Simulation summary

Compound  Method  d_min(Ti–N), adsorbate Ti to surface N [Å]  Nearest-neighbour distance from adsorbate Ti to surface Ti [Å]  d_min(Br–Ti), adsorbate Br to surface Ti [Å]  d_min(N–Ti), adsorbate N to surface Ti [Å]  r_max(Ti–Br), adsorbate-internal bonds [Å]  d(Br–H) in the adsorbate [Å]
Ti(HBr)NBr on N/Ti-terminated TiN(100)  rev-vdW-DF2  2.00  2.75  2.82  1.89  2.60  1.54